According to r2SCAN+rVV10, Cd1 Ga4 S1 Sb4 [R3m, no. 160] has a distance between the nearest gallium and sulfur atoms of 2.31 angstrom, a distance between the nearest cadmium and sulfur atoms of 2.63 angstrom and a distance between the nearest gallium and antimony atoms of 2.63 angstrom.